DFT results

compound; case; method; remark; result
wurtzite Al0.75Sc0.25N with La on 12.5% of the cation sites; stress-free, one quasi-random Al30Sc12La6N48 cell, lowest unconstrained path found for polarization reversal in 48 formula units; PBEsol; not checked against measurements; energy barrier for polarization reversal 40.8 meV per formula unit
polar orthorhombic (Pca21) Hf₀.₅Zr₀.₅O₂ with Ge on 6.25% of the cation sites; no applied stress, one quasirandom Hf₁₅Zr₁₅Ge₂O₆₄ supercell, single-domain homogeneous reversal, Pbcm-mediated, O crossing from one side of the cation planes to the other; r²SCAN+rVV10; not checked against measurements; "energy barrier for polarization reversal 158.5 meV per formula unit; relative energy of the reversed state (initial state = 0, dopants not redistributed) 0.7 meV per formula unit; P_s = ΔP/2 along the c axis 77.2 μC/cm2"
wurtzite GaN alloyed with B at 4.17% of the cation sites; (0001) film, -3% biaxial strain, one Ga₄₆B₂N₄₈ SQS, lowest-barrier unconstrained switching path found, 48 f.u.; r²SCAN+rVV10; not checked against measurements; energy barrier for polarization reversal 130.6 meV per formula unit
polar orthorhombic (Pca21) HfO₂ with Lu on 12.5% of the cation sites and Nb on 12.5% of the cation sites; stress-free cell, one SQS of composition Hf₂₄Lu₄Nb₄O₆₄, uniform +P to -P reversal, polar ↔ spacer layers; LDA; "not checked against measurements; another path to the same state is lower"; energy barrier for polarization reversal 117.4 meV per formula unit